First-principles data

Within LDA, Pt substituting for Li in LiSr3NbO6 (R-3c) (1 in 4) is found to have a net spin magnetic moment per cell of 0.999 μB and a maximum spin magnetic moment on a single atom of 0.583 μB.
A neutral I interstitial in SrI4 (P-1) (30-atom cell) was studied in r²SCAN, where its net spin magnetic moment per cell equals 1 μB and its maximum spin magnetic moment on a single atom equals 0.325 μB.